Computed values

With MACE-MPA-0 (machine-learned potential), we obtain for Fe4Si3Ge (Im-3m) a transverse sound velocity vt of the polycrystalline aggregate of 4.232 km/s and a ΘD (elastic) of 642.5 K.
Calculations on the neutral point defect V_Hf (site 1 of 2) in Hf3Zr4N7 (No. 12) (42-atom supercell, referenced to the pure elements) with PET-OMat-S (machine-learned potential) yield a formation enthalpy of 2.39 eV.
With DFT (r2SCAN), we obtain for the point defect Sn_Pt (site 1 of 2) in Pt2Al (No. 62) (substitution level 1/16) an energy of substitution of 1.31 eV.
With hybrid DFT (HSE06), we obtain for Br substituting for B in AlB2-type TaB2 (P6/mmm) (1 in 16) an energy of substitution of 9.17 eV.
Calculations on the neutral point defect V_Ni (9-fold site) in ScNiAl (No. 157) (27-atom simulation cell) with DFT (r2SCAN) yield a DOS within ~0.4 eV of EF of 0.666 states/eV per atom.
Calculations on the (010) surface of Ca3Zn2Si4 (C2/m) (8.2 Å film) with HSE12s (remark: doubtful: it includes the strain energy of another functional's geometry) yield a surface energy σ of 1.04 J m-2.
Calculations on the (101) surface of Rh5Zn4Si (P4/mmm) (5.8 Å film) with hybrid DFT (HSE06) yield a vacuum work function of 4.23 eV.
Calculations on HfAg (No. 129) with PET-OMat-S (machine-learned potential) yield a volume of 19.6 Å^3/atom.
In the lab, UB12 (Fm-3m) shows a formation enthalpy of -433.2 kJ/mol (298 K). Calculations on uranium dodecaboride (No. 225) with rVV10 (remark: doubtful: it includes the strain energy of another functional's geometry) yield a ΔEf of -0.27 eV/atom.
With SOGGA, we obtain for Y4PdZn2Al (No. 166) (remark: doubtful: it includes the strain energy of another functional's geometry) a ΔEf of -0.48 eV/atom.
Calculations on LuCoH3 (No. 63) with DFT (r2SCAN) yield a volume of 8.5 Å^3/atom.
With hybrid DFT (HSE06), we obtain for Ag2ZnSiS2Se2 (No. 1) a computed bandgap of 1.89 eV.